Calculated properties

formula	symmetry	theory	result
MgPb4Se5	Immm	DFT-PBEsol	ρ 7.697 g/cm3; mean NN distance 2.922 Å; unit-cell edge length a 4.200 Å; b-axis length 6.036 Å; c-axis lattice parameter 21.24 Å; average bond length from Se to its 6 closest atoms 3.001 Å
Nb3As	Pm-3n	DFT-r2SCAN	ρ 8.725 g/cm3; mean NN distance 2.638 Å; unit-cell edge length a 5.125 Å; average of the 14 shortest interatomic distances from the Nb site 2.978 Å